Simulation summary

DFT (PBEsol) run on ZnBr2 [I-42d], Ga substituting for Zn, 1 in 10 finished: total spin magnetic moment of the cell = 1 Bohr magnetons, largest on-site spin moment = 0.258 Bohr magnetons
GAM run on hexagonal Mo2STe3 [P-6m2], neutral molybdenum-on-tellurium antisite defect (site 1 of 3), cell size N_atoms = 48 (remark: doubtful: the moment doesn't fit the electron count, so bands are partly filled on this k-mesh) finished: total spin magnetic moment of the cell = 1.802 Bohr magnetons, largest on-site spin moment = 1.160 Bohr magnetons
DFT-LDA run on trigonal CsPbBiCl6 [P312], neutral chlorine self-interstitial, cell size N_atoms = 27 (remark: doubtful) finished: total spin magnetic moment of the cell = 0.000 Bohr magnetons, largest on-site spin moment = 0.000 Bohr magnetons
SOGGA11-X run on cubic MgNbRuAl [F-43m], neutral ruthenium-on-aluminum antisite defect, cell size N_atoms = 32 finished: total spin magnetic moment of the cell = 5 Bohr magnetons, largest on-site spin moment = 2.511 Bohr magnetons
DFT (r2SCAN) run on orthorhombic Zn2InPN4 [Pmn21], mercury substituting for indium, sublattice concentration 1/4 finished: total spin magnetic moment of the cell = 0.928 Bohr magnetons, largest on-site spin moment = 0.132 Bohr magnetons
WC run on tetragonal Rb3MgH5 [I4/mcm], antimony substituting for magnesium, sublattice concentration 1/4 finished: total spin magnetic moment of the cell = 1 Bohr magnetons, largest on-site spin moment = 0.415 Bohr magnetons
DFT-LDA run on HfZr3S4Se4 [P3], Sb substituting for S (next to 1 Hf and 2 Zr), 1 in 12 (remark: doubtful) finished: total spin magnetic moment of the cell = 0.027 Bohr magnetons, largest on-site spin moment = 0.004 Bohr magnetons
optPBE-vdW run on monoclinic InGa6P3Sb4 [Cm], neutral phosphorus-on-gallium antisite defect (site 3 of 6), cell size N_atoms = 42 (remark: doubtful: the moment doesn't fit the electron count, so bands are partly filled on this k-mesh) finished: total spin magnetic moment of the cell = 0.833 Bohr magnetons, largest on-site spin moment = 0.053 Bohr magnetons
r2SCAN+D3(BJ)-ATM run on cubic La2Hf3O9 [I23], scandium substituting for hafnium, sublattice concentration 1/6 finished: total spin magnetic moment of the cell = 1 Bohr magnetons, largest on-site spin moment = 0.319 Bohr magnetons
DFT (PBEsol) run on rhombohedral MnNiF6 [R-3], magnesium substituting for manganese, sublattice concentration 1/4 finished: total spin magnetic moment of the cell = 15 Bohr magnetons, largest on-site spin moment = 2.610 Bohr magnetons
r2SCAN+D3(BJ) run on orthorhombic Ag2HgSnSe4 [Pmn21], molybdenum substituting for silver, sublattice concentration 1/8 finished: total spin magnetic moment of the cell = 1 Bohr magnetons, largest on-site spin moment = 0.794 Bohr magnetons
r2SCAN+D3(BJ) run on post-titanite CaGe2O5, niobium substituting for germanium (6-fold site), sublattice concentration 1/8 finished: total spin magnetic moment of the cell = 1 Bohr magnetons, largest on-site spin moment = 0.519 Bohr magnetons
B3PW91 run on In7AlN8 [P3m1], neutral N vacancy (site 1 of 8), 48-atom cell (remark: doubtful) finished: total spin magnetic moment of the cell = 0.000 Bohr magnetons, largest on-site spin moment = 0.001 Bohr magnetons
r2SCAN+rVV10 run on orthorhombic monopotassium phosphate [Fdd2], germanium substituting for phosphorus, sublattice concentration 1/4 finished: total spin magnetic moment of the cell = 1 Bohr magnetons, largest on-site spin moment = 0.405 Bohr magnetons
vdW-DF-cx run on h-yttrium indate, vanadium substituting for indium, sublattice concentration 1/6 finished: total spin magnetic moment of the cell = 1.938 Bohr magnetons, largest on-site spin moment = 1.735 Bohr magnetons
DFT (r2SCAN) run on triclinic Ca2NiTe4O10Cl2 [P-1], neutral chlorine self-interstitial, cell size N_atoms = 38 finished: total spin magnetic moment of the cell = 3 Bohr magnetons, largest on-site spin moment = 1.602 Bohr magnetons
WC run on trigonal Mg3Zn5S5Te3 [P3m1], gallium substituting for zinc (site 5 of 5), sublattice concentration 1/15 (remark: doubtful: the moment doesn't fit the electron count, so bands are partly filled on this k-mesh) finished: total spin magnetic moment of the cell = 0.870 Bohr magnetons, largest on-site spin moment = 0.201 Bohr magnetons
DFT (r2SCAN) run on orthorhombic La3ScO6 [Cmc21], phosphorus substituting for oxygen (site 1 of 4), sublattice concentration 1/24 finished: total spin magnetic moment of the cell = 1 Bohr magnetons, largest on-site spin moment = 0.444 Bohr magnetons
r2SCAN+rVV10 run on scheelite-type calcium molybdenum oxide, palladium substituting for calcium, sublattice concentration 1/4 finished: total spin magnetic moment of the cell = 2 Bohr magnetons, largest on-site spin moment = 1.354 Bohr magnetons
DFT (PBEsol) run on tetragonal distrontium stannate [P42/ncm], vanadium substituting for tin, sublattice concentration 1/4 finished: total spin magnetic moment of the cell = 1 Bohr magnetons, largest on-site spin moment = 0.800 Bohr magnetons
GAM run on H2Ti6O13 [C2/m], neutral Ti vacancy (site 2 of 3), 42-atom cell finished: total spin magnetic moment of the cell = 2 Bohr magnetons, largest on-site spin moment = 0.676 Bohr magnetons
DFT (PBEsol) run on cubic barium tin oxide, silver substituting for tin, sublattice concentration 1/7 finished: total spin magnetic moment of the cell = 0.997 Bohr magnetons, largest on-site spin moment = 0.333 Bohr magnetons
DFT (PBEsol) run on trigonal In2Ga2AsSb3 [P3m1], tellurium substituting for arsenic, sublattice concentration 1/4 (remark: doubtful) finished: total spin magnetic moment of the cell = 0.326 Bohr magnetons, largest on-site spin moment = 0.044 Bohr magnetons
PBEsol+D3 run on AsS2 [P21], Zn substituting for As (site 3 of 4), 1 in 8 finished: total spin magnetic moment of the cell = 0.989 Bohr magnetons, largest on-site spin moment = 0.180 Bohr magnetons